Relaxed structures from a DFT study of the reaction GeH2C4H9* → GeH3* + CH2C(CH3)2(g) (β-hydride elimination; the group's β H atom goes to the Ge atom that bore the alkyl) at the two atoms of one dimer (Ge-GeH2C4H9 and Ge-H) on otherwise H-covered Si(001)-2×1, with its top layer of Ge

They can include metastable forms, forms that only their symmetry keeps from distorting, and reference structures, such as a clean host or a free molecule. Many lattices were held, and may come from another functional. Learned potentials proposed many of the starting structures, and made any amorphous part.

A slab (4 C, 17 Ge, 58 H and 96 Si atoms), relaxed in r2SCAN+rVV10 with the first 64 atoms held:
175
Lattice="15.3748 0 0 0 15.3748 0 0 0 30" pbc="T T F"
H 1.922 0.789 6
H 5.766 0.789 6
H 9.609 0.789 6
H 13.453 0.789 6
H 1.922 3.055 6
H 5.766 3.055 6
H 9.609 3.055 6
H 13.453 3.055 6
H 1.922 4.633 6
H 5.766 4.633 6
H 9.609 4.633 6
H 13.453 4.633 6
H 1.922 6.899 6
H 5.766 6.899 6
H 9.609 6.899 6
H 13.453 6.899 6
H 1.922 8.476 6
H 5.766 8.476 6
H 9.609 8.476 6
H 13.453 8.476 6
H 1.922 10.742 6
H 5.766 10.742 6
H 9.609 10.742 6
H 13.453 10.742 6
H 1.922 12.32 6
H 5.766 12.32 6
H 9.609 12.32 6
H 13.453 12.32 6
H 1.922 14.586 6
H 5.766 14.586 6
H 9.609 14.586 6
H 13.453 14.586 6
Si 1.922 1.922 6.968
Si 5.766 1.922 6.968
Si 9.609 1.922 6.968
Si 13.453 1.922 6.968
Si 1.922 5.766 6.968
Si 5.766 5.766 6.968
Si 9.609 5.766 6.968
Si 13.453 5.766 6.968
Si 1.922 9.609 6.968
Si 5.766 9.609 6.968
Si 9.609 9.609 6.968
Si 13.453 9.609 6.968
Si 1.922 13.453 6.968
Si 5.766 13.453 6.968
Si 9.609 13.453 6.968
Si 13.453 13.453 6.968
Si 0 1.922 8.327
Si 3.844 1.922 8.327
Si 7.687 1.922 8.327
Si 11.531 1.922 8.327
Si 0 5.766 8.327
Si 3.844 5.766 8.327
Si 7.687 5.766 8.327
Si 11.531 5.766 8.327
Si 0 9.609 8.327
Si 3.844 9.609 8.327
Si 7.687 9.609 8.327
Si 11.531 9.609 8.327
Si 0 13.453 8.327
Si 3.844 13.453 8.327
Si 7.687 13.453 8.327
Si 11.531 13.453 8.327
Si 3.871 0 9.681
Si 7.658 0 9.681
Si 11.559 0 9.683
Si 15.344 0 9.683
Si 3.871 3.844 9.681
Si 7.658 3.844 9.681
Si 11.56 3.843 9.682
Si 15.344 3.844 9.683
Si 3.872 7.687 9.681
Si 7.658 7.687 9.681
Si 11.561 7.687 9.681
Si 15.344 7.687 9.683
Si 3.872 11.531 9.681
Si 7.658 11.531 9.681
Si 11.561 11.532 9.681
Si 15.345 11.531 9.683
Si 1.92 0 10.962
Si 9.608 0.001 10.963
Si 1.921 3.844 10.962
Si 9.609 3.845 10.961
Si 1.921 7.688 10.962
Si 9.609 7.689 10.96
Si 1.922 11.53 10.963
Si 9.61 11.534 10.959
Si 5.764 0 11.11
Si 13.45 0 11.116
Si 5.763 3.844 11.111
Si 13.45 3.845 11.116
Si 5.763 7.688 11.11
Si 13.451 7.688 11.116
Si 5.764 11.531 11.11
Si 13.451 11.53 11.116
Si 1.918 1.922 12.279
Si 9.605 1.924 12.279
Si 1.919 5.766 12.279
Si 9.606 5.767 12.276
Si 1.923 9.609 12.281
Si 9.611 9.613 12.272
Si 1.919 13.453 12.279
Si 9.606 13.453 12.28
Si 5.761 1.922 12.507
Si 13.447 1.923 12.514
Si 5.761 5.766 12.506
Si 13.446 5.767 12.516
Si 5.765 9.609 12.506
Si 13.449 9.609 12.516
Si 5.762 13.453 12.507
Si 13.449 13.452 12.516
Si 7.778 1.924 13.749
Si 7.779 5.775 13.743
Si 7.787 9.603 13.736
Si 0.094 1.923 13.753
Si 3.743 1.923 13.751
Si 11.426 1.925 13.756
Si 0.094 5.767 13.753
Si 3.744 5.766 13.752
Si 11.422 5.768 13.756
Si 0.098 9.611 13.755
Si 3.749 9.608 13.754
Si 11.425 9.61 13.756
Si 0.096 13.452 13.754
Si 3.745 13.454 13.75
Si 7.778 13.453 13.751
Si 11.427 13.454 13.758
Ge 0.676 0.001 15.027
Ge 3.166 0.001 15.026
Ge 8.352 0.002 15.025
Ge 10.842 0.002 15.028
Ge 0.675 3.845 15.027
Ge 3.165 3.845 15.027
Ge 10.835 3.847 15.028
Ge 8.344 3.85 15.022
Ge 0.677 7.688 15.027
Ge 3.167 7.687 15.029
Ge 8.323 7.69 15.046
Ge 10.826 7.689 15.028
Ge 0.683 11.532 15.029
Ge 3.174 11.531 15.027
Ge 8.347 11.525 15.021
Ge 10.838 11.531 15.029
H 0.113 0 16.458
H 3.732 0.001 16.455
H 7.786 0.002 16.455
H 11.405 0.003 16.459
H 0.111 3.844 16.458
H 3.732 3.845 16.456
H 7.781 3.846 16.453
H 11.399 3.848 16.459
H 0.114 7.687 16.458
H 3.727 7.684 16.46
H 11.407 7.691 16.453
H 0.119 11.531 16.459
H 3.74 11.533 16.457
H 7.783 11.519 16.453
H 11.4 11.528 16.461
H 6.259 8.885 17.215
Ge 7.333 7.789 17.256
H 6.633 6.46 17.573
H 9.526 7.454 18.411
H 9.101 9.161 18.424
C 8.707 8.154 18.611
H 6.276 8.945 19.79
C 8.24 8.025 20.064
H 7.808 7.022 20.195
H 7.554 10.07 20.265
C 7.169 9.055 20.412
H 10.202 7.411 20.787
H 9.885 9.146 20.923
C 9.431 8.153 21.012
H 6.862 8.961 21.457
H 9.123 8.018 22.053

A slab (4 C, 17 Ge, 58 H and 96 Si atoms), relaxed in r2SCAN+rVV10 with the first 64 atoms held:
175
Lattice="15.3748 0 0 0 15.3748 0 0 0 30" pbc="T T F"
H 1.922 0.789 6
H 5.766 0.789 6
H 9.609 0.789 6
H 13.453 0.789 6
H 1.922 3.055 6
H 5.766 3.055 6
H 9.609 3.055 6
H 13.453 3.055 6
H 1.922 4.633 6
H 5.766 4.633 6
H 9.609 4.633 6
H 13.453 4.633 6
H 1.922 6.899 6
H 5.766 6.899 6
H 9.609 6.899 6
H 13.453 6.899 6
H 1.922 8.476 6
H 5.766 8.476 6
H 9.609 8.476 6
H 13.453 8.476 6
H 1.922 10.742 6
H 5.766 10.742 6
H 9.609 10.742 6
H 13.453 10.742 6
H 1.922 12.32 6
H 5.766 12.32 6
H 9.609 12.32 6
H 13.453 12.32 6
H 1.922 14.586 6
H 5.766 14.586 6
H 9.609 14.586 6
H 13.453 14.586 6
Si 1.922 1.922 6.968
Si 5.766 1.922 6.968
Si 9.609 1.922 6.968
Si 13.453 1.922 6.968
Si 1.922 5.766 6.968
Si 5.766 5.766 6.968
Si 9.609 5.766 6.968
Si 13.453 5.766 6.968
Si 1.922 9.609 6.968
Si 5.766 9.609 6.968
Si 9.609 9.609 6.968
Si 13.453 9.609 6.968
Si 1.922 13.453 6.968
Si 5.766 13.453 6.968
Si 9.609 13.453 6.968
Si 13.453 13.453 6.968
Si 0 1.922 8.327
Si 3.844 1.922 8.327
Si 7.687 1.922 8.327
Si 11.531 1.922 8.327
Si 0 5.766 8.327
Si 3.844 5.766 8.327
Si 7.687 5.766 8.327
Si 11.531 5.766 8.327
Si 0 9.609 8.327
Si 3.844 9.609 8.327
Si 7.687 9.609 8.327
Si 11.531 9.609 8.327
Si 0 13.453 8.327
Si 3.844 13.453 8.327
Si 7.687 13.453 8.327
Si 11.531 13.453 8.327
Si 3.87 0 9.677
Si 7.658 0 9.678
Si 11.567 0.002 9.674
Si 15.346 0.001 9.681
Si 3.873 3.845 9.681
Si 7.658 3.844 9.681
Si 11.563 3.843 9.679
Si 15.346 3.844 9.682
Si 3.873 7.689 9.684
Si 7.657 7.689 9.685
Si 11.555 7.689 9.686
Si 15.343 7.687 9.683
Si 3.873 11.529 9.683
Si 7.658 11.53 9.684
Si 11.555 11.528 9.684
Si 15.344 11.531 9.682
Si 9.617 0.004 10.945
Si 1.922 0.001 10.962
Si 1.923 3.845 10.962
Si 9.612 3.843 10.956
Si 1.92 7.688 10.962
Si 9.604 7.691 10.972
Si 1.921 11.531 10.961
Si 9.604 11.519 10.972
Si 5.76 0.001 11.103
Si 13.454 0.003 11.112
Si 5.765 3.848 11.113
Si 13.453 3.843 11.112
Si 5.765 7.691 11.119
Si 13.448 7.686 11.115
Si 5.766 11.525 11.117
Si 13.45 11.531 11.112
Si 1.921 1.923 12.278
Si 9.614 1.919 12.266
Si 1.923 5.767 12.281
Si 9.611 5.761 12.275
Si 1.916 9.61 12.28
Si 9.588 9.602 12.311
Si 1.921 13.453 12.278
Si 9.621 13.46 12.256
Si 5.761 1.92 12.499
Si 13.45 1.924 12.512
Si 5.768 5.77 12.514
Si 13.448 5.762 12.512
Si 5.765 9.607 12.531
Si 13.442 9.61 12.51
Si 5.757 13.456 12.498
Si 13.452 13.456 12.506
Si 7.784 1.919 13.725
Si 7.793 5.781 13.746
Si 0.087 9.61 13.749
Si 0.094 13.456 13.748
Si 7.789 13.473 13.705
Si 11.433 13.459 13.745
Si 0.096 1.924 13.751
Si 3.746 1.922 13.75
Si 11.428 1.924 13.752
Si 0.094 5.764 13.75
Si 3.748 5.77 13.757
Si 11.428 5.762 13.755
Si 3.736 9.609 13.758
Si 7.769 9.601 13.813
Si 11.428 9.609 13.764
Si 3.744 13.453 13.753
Ge 0.672 0.001 15.025
Ge 3.162 0.001 15.025
Ge 8.354 0.002 15.009
Ge 10.843 0.002 15.022
Ge 0.679 3.845 15.027
Ge 3.17 3.844 15.027
Ge 8.34 3.835 15.005
Ge 10.832 3.843 15.028
Ge 0.661 7.688 15.025
Ge 3.151 7.688 15.032
Ge 10.848 7.683 15.032
Ge 0.661 11.532 15.024
Ge 3.151 11.532 15.028
Ge 10.852 11.542 15.023
Ge 8.364 11.578 15
Ge 8.352 7.672 15.103
H 7.757 3.769 16.423
H 7.798 11.727 16.416
H 7.775 15.361 16.434
H 0.108 -0.001 16.455
H 3.728 0.001 16.455
H 0.115 3.844 16.457
H 3.734 3.842 16.457
H 11.395 3.839 16.458
H 0.096 7.688 16.455
H 3.709 7.696 16.465
H 11.431 7.674 16.458
H 0.098 11.534 16.455
H 3.709 11.535 16.461
H 11.405 11.553 16.458
H 11.405 15.372 16.453
H 5.969 9.441 17.042
H 6.086 6.727 17.227
Ge 7.576 7.083 17.332
H 8.286 10.097 17.602
H 8.335 5.79 17.657
H 5.957 11.053 17.762
C 6.178 10.001 17.962
C 7.618 9.818 18.429
H 5.477 9.652 18.729
C 7.921 8.365 18.777
H 8.971 8.248 19.064
H 7.781 11.792 19.318
H 7.315 8.037 19.632
C 7.924 10.745 19.602
H 8.954 10.626 19.95
H 7.256 10.534 20.444

A slab (4 C, 17 Ge, 58 H and 96 Si atoms), relaxed in r2SCAN+rVV10 with the first 64 atoms held:
175
Lattice="15.3748 0 0 0 15.3748 0 0 0 30" pbc="T T F"
H 1.922 0.789 6
H 5.766 0.789 6
H 9.609 0.789 6
H 13.453 0.789 6
H 1.922 3.055 6
H 5.766 3.055 6
H 9.609 3.055 6
H 13.453 3.055 6
H 1.922 4.633 6
H 5.766 4.633 6
H 9.609 4.633 6
H 13.453 4.633 6
H 1.922 6.899 6
H 5.766 6.899 6
H 9.609 6.899 6
H 13.453 6.899 6
H 1.922 8.476 6
H 5.766 8.476 6
H 9.609 8.476 6
H 13.453 8.476 6
H 1.922 10.742 6
H 5.766 10.742 6
H 9.609 10.742 6
H 13.453 10.742 6
H 1.922 12.32 6
H 5.766 12.32 6
H 9.609 12.32 6
H 13.453 12.32 6
H 1.922 14.586 6
H 5.766 14.586 6
H 9.609 14.586 6
H 13.453 14.586 6
Si 1.922 1.922 6.968
Si 5.766 1.922 6.968
Si 9.609 1.922 6.968
Si 13.453 1.922 6.968
Si 1.922 5.766 6.968
Si 5.766 5.766 6.968
Si 9.609 5.766 6.968
Si 13.453 5.766 6.968
Si 1.922 9.609 6.968
Si 5.766 9.609 6.968
Si 9.609 9.609 6.968
Si 13.453 9.609 6.968
Si 1.922 13.453 6.968
Si 5.766 13.453 6.968
Si 9.609 13.453 6.968
Si 13.453 13.453 6.968
Si 0 1.922 8.327
Si 3.844 1.922 8.327
Si 7.687 1.922 8.327
Si 11.531 1.922 8.327
Si 0 5.766 8.327
Si 3.844 5.766 8.327
Si 7.687 5.766 8.327
Si 11.531 5.766 8.327
Si 0 9.609 8.327
Si 3.844 9.609 8.327
Si 7.687 9.609 8.327
Si 11.531 9.609 8.327
Si 0 13.453 8.327
Si 3.844 13.453 8.327
Si 7.687 13.453 8.327
Si 11.531 13.453 8.327
Si 3.871 0 9.681
Si 7.657 0 9.682
Si 11.558 0 9.682
Si 15.344 0 9.683
Si 3.872 3.844 9.682
Si 7.657 3.844 9.683
Si 11.559 3.843 9.681
Si 15.344 3.843 9.682
Si 3.872 7.688 9.682
Si 7.657 7.688 9.683
Si 11.557 7.687 9.682
Si 15.343 7.687 9.683
Si 3.872 11.531 9.682
Si 7.657 11.531 9.682
Si 11.558 11.532 9.68
Si 15.344 11.531 9.682
Si 1.92 0 10.962
Si 9.607 0.001 10.963
Si 1.92 3.844 10.962
Si 9.609 3.845 10.962
Si 1.92 7.687 10.962
Si 9.607 7.688 10.964
Si 1.92 11.531 10.961
Si 9.609 11.53 10.962
Si 5.763 0.001 11.112
Si 13.449 0.001 11.114
Si 5.763 3.847 11.115
Si 13.45 3.843 11.112
Si 5.763 7.688 11.114
Si 13.449 7.687 11.114
Si 5.763 11.529 11.114
Si 13.45 11.532 11.111
Si 1.918 1.922 12.279
Si 9.604 1.924 12.28
Si 1.918 5.766 12.28
Si 9.605 5.765 12.28
Si 1.917 9.609 12.279
Si 9.604 9.61 12.281
Si 1.917 13.452 12.279
Si 9.605 13.452 12.277
Si 5.76 1.923 12.51
Si 13.445 1.924 12.513
Si 5.764 5.769 12.514
Si 13.443 5.763 12.511
Si 5.763 9.608 12.514
Si 13.443 9.612 12.509
Si 5.76 13.453 12.508
Si 13.445 13.453 12.51
Si 0.089 5.764 13.749
Si 0.087 9.611 13.748
Si 7.779 13.452 13.747
Si 0.091 1.923 13.751
Si 3.742 1.922 13.753
Si 7.777 1.924 13.753
Si 11.425 1.924 13.757
Si 3.742 5.768 13.754
Si 7.784 5.778 13.754
Si 11.425 5.766 13.756
Si 3.741 9.608 13.754
Si 7.782 9.6 13.756
Si 11.426 9.611 13.755
Si 0.09 13.453 13.75
Si 3.741 13.453 13.753
Si 11.426 13.454 13.754
Ge 0.668 0 15.026
Ge 3.158 0 15.026
Ge 8.353 -0.001 15.025
Ge 10.843 0.001 15.027
Ge 0.672 3.844 15.027
Ge 3.162 3.845 15.028
Ge 8.345 3.849 15.028
Ge 10.838 3.845 15.031
Ge 0.657 7.688 15.023
Ge 3.147 7.688 15.026
Ge 10.842 7.689 15.029
Ge 0.664 11.531 15.026
Ge 3.155 11.53 15.026
Ge 8.351 11.531 15.025
Ge 10.842 11.533 15.028
Ge 8.346 7.688 15.065
H 0.104 -0.001 16.457
H 0.106 3.844 16.457
H 3.729 3.846 16.458
H 7.785 3.847 16.462
H 11.405 3.845 16.46
H 0.094 7.69 16.454
H 3.699 7.689 16.46
H 11.416 7.688 16.457
H 0.104 11.529 16.459
H 3.722 11.531 16.457
H 11.408 11.536 16.458
H 7.789 11.551 16.456
H 3.724 15.371 16.457
H 7.787 15.367 16.456
H 11.407 15.373 16.458
H 6.019 6.983 17.206
Ge 7.373 7.682 17.283
H 7.172 9.124 17.746
H 8.279 6.953 18.271
H 4.743 9.926 18.511
H 3.644 8.564 18.8
C 4.259 9.323 19.288
H 4.765 6.704 19.812
H 3.599 10.002 19.84
C 5.28 8.716 20.199
H 6.722 10.304 20.213
C 5.406 7.397 20.348
C 6.156 9.689 20.924
H 6.151 6.971 21.013
H 5.554 10.383 21.52
H 6.863 9.187 21.586

A slab (17 Ge, 50 H and 96 Si atoms), relaxed in r2SCAN+rVV10 with the first 64 atoms held:
163
Lattice="15.3748 0 0 0 15.3748 0 0 0 30" pbc="T T F"
H 1.922 0.789 6
H 5.766 0.789 6
H 9.609 0.789 6
H 13.453 0.789 6
H 1.922 3.055 6
H 5.766 3.055 6
H 9.609 3.055 6
H 13.453 3.055 6
H 1.922 4.633 6
H 5.766 4.633 6
H 9.609 4.633 6
H 13.453 4.633 6
H 1.922 6.899 6
H 5.766 6.899 6
H 9.609 6.899 6
H 13.453 6.899 6
H 1.922 8.476 6
H 5.766 8.476 6
H 9.609 8.476 6
H 13.453 8.476 6
H 1.922 10.742 6
H 5.766 10.742 6
H 9.609 10.742 6
H 13.453 10.742 6
H 1.922 12.32 6
H 5.766 12.32 6
H 9.609 12.32 6
H 13.453 12.32 6
H 1.922 14.586 6
H 5.766 14.586 6
H 9.609 14.586 6
H 13.453 14.586 6
Si 1.922 1.922 6.968
Si 5.766 1.922 6.968
Si 9.609 1.922 6.968
Si 13.453 1.922 6.968
Si 1.922 5.766 6.968
Si 5.766 5.766 6.968
Si 9.609 5.766 6.968
Si 13.453 5.766 6.968
Si 1.922 9.609 6.968
Si 5.766 9.609 6.968
Si 9.609 9.609 6.968
Si 13.453 9.609 6.968
Si 1.922 13.453 6.968
Si 5.766 13.453 6.968
Si 9.609 13.453 6.968
Si 13.453 13.453 6.968
Si 0 1.922 8.327
Si 3.844 1.922 8.327
Si 7.687 1.922 8.327
Si 11.531 1.922 8.327
Si 0 5.766 8.327
Si 3.844 5.766 8.327
Si 7.687 5.766 8.327
Si 11.531 5.766 8.327
Si 0 9.609 8.327
Si 3.844 9.609 8.327
Si 7.687 9.609 8.327
Si 11.531 9.609 8.327
Si 0 13.453 8.327
Si 3.844 13.453 8.327
Si 7.687 13.453 8.327
Si 11.531 13.453 8.327
Si 3.872 0 9.682
Si 7.657 0 9.683
Si 11.559 0 9.681
Si 15.344 0 9.682
Si 3.872 3.843 9.682
Si 7.657 3.844 9.682
Si 11.559 3.843 9.68
Si 15.345 3.844 9.682
Si 3.872 7.687 9.682
Si 7.657 7.687 9.682
Si 11.559 7.688 9.681
Si 15.344 7.687 9.682
Si 3.872 11.531 9.682
Si 7.657 11.531 9.682
Si 11.559 11.531 9.681
Si 15.344 11.531 9.681
Si 1.92 -0.002 10.962
Si 9.608 0.001 10.962
Si 1.921 3.843 10.962
Si 9.609 3.842 10.96
Si 1.92 7.686 10.962
Si 9.608 7.689 10.961
Si 1.92 11.53 10.961
Si 9.608 11.531 10.963
Si 5.763 0 11.114
Si 13.45 0 11.112
Si 5.764 3.844 11.115
Si 13.45 3.843 11.112
Si 5.763 7.687 11.114
Si 13.45 7.688 11.112
Si 5.764 11.53 11.115
Si 13.45 11.532 11.112
Si 1.918 1.92 12.279
Si 9.605 1.923 12.28
Si 1.92 5.765 12.28
Si 9.609 5.765 12.274
Si 1.917 9.608 12.278
Si 9.603 9.609 12.281
Si 1.919 13.451 12.278
Si 9.607 13.453 12.278
Si 5.76 1.921 12.513
Si 13.447 1.922 12.51
Si 5.761 5.766 12.513
Si 13.446 5.765 12.509
Si 5.76 9.608 12.514
Si 13.446 9.61 12.509
Si 5.762 13.453 12.512
Si 13.449 13.453 12.51
Si 0.091 1.919 13.75
Si 0.09 5.764 13.747
Si 7.786 5.772 13.742
Si 0.09 9.609 13.749
Si 3.739 1.92 13.755
Si 7.78 1.923 13.753
Si 11.429 1.925 13.754
Si 3.741 5.764 13.759
Si 11.427 5.766 13.754
Si 3.739 9.607 13.755
Si 7.779 9.605 13.757
Si 11.427 9.611 13.754
Si 0.093 13.451 13.75
Si 3.741 13.45 13.754
Si 7.782 13.454 13.751
Si 11.43 13.454 13.753
Ge 8.362 0.001 15.028
Ge 10.851 0.002 15.027
Ge 0.661 3.842 15.023
Ge 3.153 3.841 15.029
Ge 10.844 3.845 15.029
Ge 8.353 3.851 15.024
Ge 0.66 7.686 15.022
Ge 3.148 7.686 15.029
Ge 8.345 7.684 15.047
Ge 10.841 7.69 15.026
Ge 0.666 11.529 15.026
Ge 3.157 11.529 15.029
Ge 8.358 11.533 15.028
Ge 10.848 11.534 15.03
Ge 0.668 15.373 15.027
Ge 3.158 15.372 15.028
H 11.418 0.002 16.456
H 0.095 3.843 16.453
H 3.718 3.842 16.459
H 11.409 3.847 16.459
H 7.786 3.856 16.453
H 0.095 7.685 16.453
H 3.701 7.693 16.463
H 11.404 7.687 16.458
H 0.101 11.529 16.456
H 3.723 11.53 16.459
H 7.794 11.543 16.458
H 11.415 11.531 16.459
H 0.102 15.372 16.456
H 3.723 15.372 16.458
H 7.797 15.372 16.458
H 6.086 6.853 17.253
Ge 7.431 7.579 17.283
H 7.223 8.981 17.854
H 8.383 6.81 18.198
